Computed values

With PBE, we obtain for Ni3Fe (R-3m) (-2% biaxial strain in the (0001) plane) a density of states N(E) averaged over approximately EF ± 0.2 eV of 1.190 states/eV per atom, an avg. Fermi velocity vF of 2.818 10⁵ m/s, an electron spin polarization in an energy window around EF of -57.87 % and a largest atomic spin magnetic moment of 2.272 μ_B. Experimentally, unstrained Ni3Fe (Cu3Au type (L1_2), Pm-3m) has an ordered moment of 2.97 μB (for Fe, 298 K, neutron diffraction and magnetization).